r2SCAN+rVV10 predicts that ZnInGaTe2Se2 (C2) has a root-mean-square displacement of Zn along one axis at 298 K of 0.124 Å, a root-mean-square displacement of In along one axis at 298 K of 0.115 Å, a root-mean-square displacement of Ga along one axis at 298 K of 0.115 Å, a root-mean-square displacement of Te along one axis at 298 K of 0.110 Å and a root-mean-square displacement of Se along one axis at 298 K of 0.113 Å. r²SCAN predicts that SrAl2As2O7 (R32) has a root-mean-square displacement of Sr along one axis at 298 K of 0.100 Å, a root-mean-square displacement of Al along one axis at 298 K of 0.087 Å, a root-mean-square displacement of As along one axis at 298 K of 0.090 Å and a root-mean-square displacement of O along one axis at 298 K of 0.111 Å. r²SCAN gives Cs2Ba2(CO3)3 (I2_13) a root-mean-square displacement of Cs along one axis at 298 K of 0.148 Å, a root-mean-square displacement of Ba along one axis at 298 K of 0.111 Å, a root-mean-square displacement of C along one axis at 298 K of 0.114 Å and a root-mean-square displacement of O along one axis at 298 K of 0.154 Å. r2SCAN+U gives MnSnO4 (Cmmm) a root-mean-square displacement of Mn along one axis at 298 K of 0.052 Å, a root-mean-square displacement of Sn along one axis at 298 K of 0.053 Å and a root-mean-square displacement of O along one axis at 298 K of 0.072 Å. r²SCAN gives CuGaTeS (I212121) a root-mean-square displacement of Cu along one axis at 298 K of 0.127 Å, a root-mean-square displacement of Ga along one axis at 298 K of 0.100 Å, a root-mean-square displacement of Te along one axis at 298 K of 0.094 Å and a root-mean-square displacement of S along one axis at 298 K of 0.096 Å. r²SCAN gives AgCuVO4 (I-4) a root-mean-square displacement of Ag along one axis at 298 K of 0.138 Å, a root-mean-square displacement of Cu along one axis at 298 K of 0.112 Å, a root-mean-square displacement of V along one axis at 298 K of 0.102 Å and a root-mean-square displacement of O along one axis at 298 K of 0.126 Å. r2SCAN+rVV10 predicts that ZrGeSeS3 (Cmc2_1) has a root-mean-square displacement of Zr along one axis at 298 K of 0.085 Å, a root-mean-square displacement of Ge along one axis at 298 K of 0.096 Å, a root-mean-square displacement of Se along one axis at 298 K of 0.094 Å and a root-mean-square displacement of S along one axis at 298 K of 0.104 Å. r2SCAN+rVV10 predicts that LaGaSe2 (Pm) has a root-mean-square displacement of La along one axis at 298 K of 0.078 Å, a root-mean-square displacement of Ga along one axis at 298 K of 0.106 Å and a root-mean-square displacement of Se along one axis at 298 K of 0.086 Å. r2SCAN+rVV10 predicts that BiInS2 (R3m) has a root-mean-square displacement of Bi along one axis at 298 K of 0.111 Å, a root-mean-square displacement of In along one axis at 298 K of 0.156 Å and a root-mean-square displacement of S along one axis at 298 K of 0.114 Å. r²SCAN gives BaAg2SnS4 (I222) a root-mean-square displacement of Ag along one axis at 298 K of 0.167 Å, a root-mean-square displacement of Ba along one axis at 298 K of 0.122 Å, a root-mean-square displacement of Sn along one axis at 298 K of 0.105 Å and a root-mean-square displacement of S along one axis at 298 K of 0.119 Å. r²SCAN predicts that AgScV2O7 (C2) has a root-mean-square displacement of Ag along one axis at 298 K of 0.190 Å, a root-mean-square displacement of Sc along one axis at 298 K of 0.080 Å, a root-mean-square displacement of V along one axis at 298 K of 0.082 Å and a root-mean-square displacement of O along one axis at 298 K of 0.116 Å. r²SCAN predicts that CdSnGeAsP (P1) has a root-mean-square displacement of Cd along one axis at 298 K of 0.148 Å, a root-mean-square displacement of Sn along one axis at 298 K of 0.105 Å, a root-mean-square displacement of Ge along one axis at 298 K of 0.103 Å, a root-mean-square displacement of As along one axis at 298 K of 0.102 Å and a root-mean-square displacement of P along one axis at 298 K of 0.101 Å. r²SCAN predicts that MnRhTiSe4 (Cm) has a root-mean-square displacement of Mn along one axis at 298 K of 0.106 Å, a root-mean-square displacement of Rh along one axis at 298 K of 0.090 Å, a root-mean-square displacement of Ti along one axis at 298 K of 0.091 Å and a root-mean-square displacement of Se along one axis at 298 K of 0.089 Å. r²SCAN gives wurtzite manganese selenide a root-mean-square displacement of Mn along one axis at 298 K of 0.135 Å and a root-mean-square displacement of Se along one axis at 298 K of 0.126 Å. r2SCAN+rVV10 gives AgAlP2Se6 (C2) a root-mean-square displacement of Ag along one axis at 298 K of 0.187 Å, a root-mean-square displacement of Al along one axis at 298 K of 0.111 Å, a root-mean-square displacement of P along one axis at 298 K of 0.098 Å and a root-mean-square displacement of Se along one axis at 298 K of 0.110 Å. r²SCAN predicts that Ca3F7 (C2/m) has a root-mean-square displacement of Ca along one axis at 298 K of 0.092 Å and a root-mean-square displacement of F along one axis at 298 K of 0.110 Å. r²SCAN predicts that LaCoN3 (P-1) has a root-mean-square displacement of La along one axis at 298 K of 0.092 Å, a root-mean-square displacement of Co along one axis at 298 K of 0.097 Å and a root-mean-square displacement of N along one axis at 298 K of 0.113 Å. r2SCAN+U gives Ca3YTi4O12 (Pm) a root-mean-square displacement of Ca along one axis at 298 K of 0.081 Å, a root-mean-square displacement of Y along one axis at 298 K of 0.070 Å, a root-mean-square displacement of Ti along one axis at 298 K of 0.060 Å and a root-mean-square displacement of O along one axis at 298 K of 0.076 Å. r2SCAN+rVV10 gives Mg4MnTe4S (I-4) a root-mean-square displacement of Mg along one axis at 298 K of 0.135 Å, a root-mean-square displacement of Mn along one axis at 298 K of 0.138 Å, a root-mean-square displacement of Te along one axis at 298 K of 0.127 Å and a root-mean-square displacement of S along one axis at 298 K of 0.118 Å. r2SCAN+U+rVV10 gives iron(II) hydrazinium sulfate (P-1) a root-mean-square displacement of Fe along one axis at 298 K of 0.098 Å and a root-mean-square displacement of S along one axis at 298 K of 0.093 Å. r²SCAN predicts that Ag2SiF6 (C2/m) has a root-mean-square displacement of Ag along one axis at 298 K of 0.169 Å, a root-mean-square displacement of Si along one axis at 298 K of 0.135 Å and a root-mean-square displacement of F along one axis at 298 K of 0.190 Å. r²SCAN predicts that LiVO2(TeO3) (P2_12_12_1) has a root-mean-square displacement of Li along one axis at 298 K of 0.132 Å, a root-mean-square displacement of V along one axis at 298 K of 0.081 Å, a root-mean-square displacement of Te along one axis at 298 K of 0.081 Å and a root-mean-square displacement of O along one axis at 298 K of 0.110 Å. r²SCAN predicts that Mg(IO3)2 (P21) has a root-mean-square displacement of Mg along one axis at 298 K of 0.096 Å, a root-mean-square displacement of I along one axis at 298 K of 0.087 Å and a root-mean-square displacement of O along one axis at 298 K of 0.117 Å. r2SCAN+rVV10 predicts that BiCuO2 (P2_1/m) has a root-mean-square displacement of Bi along one axis at 298 K of 0.089 Å, a root-mean-square displacement of Cu along one axis at 298 K of 0.103 Å and a root-mean-square displacement of O along one axis at 298 K of 0.100 Å. r²SCAN gives YCuSnSe3 (P2_1/m) a root-mean-square displacement of Sn along one axis at 298 K of 0.132 Å. r²SCAN gives Ga5P3Te2S (Pmm2) a root-mean-square displacement of Ga along one axis at 298 K of 0.095 Å, a root-mean-square displacement of P along one axis at 298 K of 0.086 Å, a root-mean-square displacement of Te along one axis at 298 K of 0.096 Å and a root-mean-square displacement of S along one axis at 298 K of 0.114 Å. r2SCAN+rVV10 gives Ag2Al2TeSe3 (C2) a root-mean-square displacement of Ag along one axis at 298 K of 0.182 Å, a root-mean-square displacement of Al along one axis at 298 K of 0.114 Å, a root-mean-square displacement of Te along one axis at 298 K of 0.126 Å and a root-mean-square displacement of Se along one axis at 298 K of 0.125 Å. r2SCAN+rVV10 gives ordered AgAlTe1.5Se0.5 (C2) a root-mean-square displacement of Ag along one axis at 298 K of 0.175 Å, a root-mean-square displacement of Al along one axis at 298 K of 0.117 Å, a root-mean-square displacement of Te along one axis at 298 K of 0.124 Å and a root-mean-square displacement of Se along one axis at 298 K of 0.123 Å. r²SCAN predicts that LiAsSe2 (Cc) has a root-mean-square displacement of Li along one axis at 298 K of 0.191 Å, a root-mean-square displacement of As along one axis at 298 K of 0.118 Å and a root-mean-square displacement of Se along one axis at 298 K of 0.126 Å. r²SCAN gives NaScP2S6 (Fdd2) a root-mean-square displacement of Na along one axis at 298 K of 0.181 Å, a root-mean-square displacement of Sc along one axis at 298 K of 0.126 Å, a root-mean-square displacement of P along one axis at 298 K of 0.120 Å and a root-mean-square displacement of S along one axis at 298 K of 0.141 Å. r²SCAN predicts that LaAuOTe (Cmme) has a root-mean-square displacement of La along one axis at 298 K of 0.080 Å, a root-mean-square displacement of Au along one axis at 298 K of 0.143 Å, a root-mean-square displacement of O along one axis at 298 K of 0.088 Å and a root-mean-square displacement of Te along one axis at 298 K of 0.100 Å. r²SCAN predicts that Cu2CdSiTeSe3 (Cm) has a root-mean-square displacement of Cu along one axis at 298 K of 0.137 Å, a root-mean-square displacement of Cd along one axis at 298 K of 0.132 Å, a root-mean-square displacement of Si along one axis at 298 K of 0.094 Å, a root-mean-square displacement of Te along one axis at 298 K of 0.103 Å and a root-mean-square displacement of Se along one axis at 298 K of 0.103 Å.